Calculated properties

We ran r2SCAN on HSE06 geometries on Co(Si) in 4H-carborundum in P6_3mc (4H polytype, charge -1, spin 2, on the hexagonal site of Si, about Cs symmetry, nucleus: C with 3 Si at 1.84 to 1.85 Å and 1 Co at 2.00 Å, 2.0 Å from the atom with the most spin) (remark: the ground state is unsure; in a test radical the isotropic part was over 25% off the all-electron value) and found that its ¹³C Fermi contact term a is 11.8 MHz and its anisotropic ¹³C HFC A_aniso (A∥ = A_iso + 2A_aniso) is 3.81 MHz.
When Cl(C) in cubic diamond (carbon) (charge -2, spin 1/2, about Cs symmetry, nucleus: C with 4 C at 1.53 to 1.59 Å, 4.56 Å from the atom with the most spin) is calculated with DD-PBE0 on HSE06 geometries, the ¹³C Fermi contact term a is 25.3 MHz, the anisotropic ¹³C HFC A_aniso (A∥ = A_iso + 2A_aniso) is 0.44 MHz and the ∫(ρ↑ − ρ↓) dV over the atom's Voronoi cell is 0.011 electrons.